HSE06+D3 predicts that WSSe in P3m1 (P3m1-type order, 20% pairs of dissimilar atoms) has a configurational energy relative to the ordered P3m1 structure containing 13% unlike pairs of -1.457 meV/atom.